First-principles data

* InGaZnO₄ (amorphous), Zn atom (bonded to 4 O; 3.18 Å from the defect) at an O vacancy holding one H (charge +1; as H on metal; the missing O was bonded to 2 In, 1 Ga and 1 Zn; nearest metals In at 2.0 Å, Zn at 2.1 Å, Ga at 2.2 Å, In at 2.8 Å and Zn at 3.2 Å): HSE06 on r²SCAN geometries (remark: such values missed their lab check; a learned potential made the glass; the sign means little, as η is near 1) quadrupole coupling C_Q of ⁶⁷Zn 22.0 MHz